DFT results

Calculations on Cl$_4$CoCu$_2$ [I-42m, no. 121] with mTASK yield a magnetic moment of 0.4 μB/atom.

With GGA-PBEsol, we obtain for Al$_2$Fe$_3$ [Fdd2, no. 43] a magnetic moment of 1.2 μB/atom.

With r²SCAN, we obtain for CoCuFeGeSn [Pmma, no. 51] (parallel spins) a magnetic moment of 0.4 μB/atom.

Calculations on CeFSe [P6$_3$/mmc, no. 194] (keeping the CeSF lattice) with DFT-LDA yield a magnetic moment of 0.3 μB/atom.

With PBEsol+U, we obtain for LiLa2FeO6 [R-3] (remark: not the ground state) a magnetic moment of 0.3 μB/atom.

With GGA-PBEsol, we obtain for Co5Fe [Cmmm] (on the lattice of Cu5Fe) a magnetic moment of 1.8 μB/atom.

With GGA-PBEsol, we obtain for AgNiO$_2$ [C2/c, no. 15] a magnetic moment of 0.2 μB/atom.

With HSE, we obtain for CsCl-type AlFe (remark: doubtful: the cells may be in different spin or electronic states, so their differences needn't come from the stated change) a magnetic moment of 0.4 μB/atom.

Calculations on Fe3Co4Ni5 [Pmm2] (+1% biaxial strain in the (001) plane) with GGA-PBEsol yield a magnetic moment of 1.4 μB/atom.

Calculations on TaNb2MoCo8 [P3m1] (at 10 GPa) with GGA-PBEsol (remark: doubtful) yield a magnetic moment of 0.1 μB/atom.

Calculations on S$_8$V$_5$ [C2/m, no. 12] with HSE yield a magnetic moment of 0.7 μB/atom.

Calculations on FeNiPt [Amm2, no. 38] with GGA-PBEsol yield a magnetic moment of 1.3 μB/atom.

Calculations on C$_{14}$H$_8$Fe$_2$N$_6$O$_4$S$_4$ [P-1, no. 2] with TM yield a magnetic moment of 0.1 μB/atom.

Calculations on Cl$_6$KNiRh [P312, no. 149] with r²SCAN yield a magnetic moment of 0.2 μB/atom.

Calculations on Cu$_3$Fe$_6$Ni$_2$Pd [P4/mmm, no. 123] ((001) in-plane biaxial strain of -0.75%) with GGA-PBEsol yield a magnetic moment of 1.4 μB/atom.

With HSE12, we obtain for NpH3 [P-3m1] a magnetic moment of 0.0 μB/atom.

With HSE, we obtain for U3O8 [P-31m] (+5.4% shear strain between [1-100] and [11-20]) a magnetic moment of 0.2 μB/atom.

With r²SCAN, we obtain for NpPd$_2$Si$_2$ [I4/mmm, no. 139] (remark: not the ground state) a magnetic moment of 0.8 μB/atom.

With GGA-PBEsol, we obtain for CoFeSi [Pnma, no. 62] (P = 7.5 GPa) a magnetic moment of 0.2 μB/atom.

Calculations on Co$_5$Ge$_2$Ni$_2$Si$_2$ [P3m1, no. 156] with DFT-LDA yield a magnetic moment of 0.1 μB/atom.

With AM05, we obtain for KTiCl$_3$ [P6$_3$/mmc] (remark: doubtful) a magnetic moment of 0.2 μB/atom.

Calculations on Ca$_2$LiO$_6$Ru [I4/m, no. 87] (+1.6% [110] uniaxial strain) with OFR2 yield a magnetic moment of 0.1 μB/atom.

With GGA-PBEsol, we obtain for Ni$_6$PbZn [P-6m2, no. 187] a magnetic moment of 0.1 μB/atom.

Calculations on Mo$_3$S$_8$V [P-6m2, no. 187] ((0001) in-plane biaxial strain of -0.75%) with MS-B86bl yield a magnetic moment of 0.1 μB/atom.